| crystal | symmetry | theory | result |
|---|---|---|---|
| Na2WTcO6 | P21/c | r²SCAN+U | atomic volume 11.2 Å³/atom |
| K₅BaNb₆O₁₈ | Immm, orthorhombic | DFT (r2SCAN) | enthalpy of formation -2.85 eV/atom |